- FrPb<sub>2</sub>Cl<sub>5</sub> [I4/mcm, #140]: r2SCAN+rVV10 Pb 6s PDOS per atom integrated over occupied states 2.0, occupied Pb 6s band center relative to the valence band maximum -5.71 eV, Pb 6p PDOS per atom integrated over occupied states 1.3, Cl 3p PDOS per atom integrated over occupied states 5.5, occupied Cl 3p band center relative to the valence band maximum -1.40 eV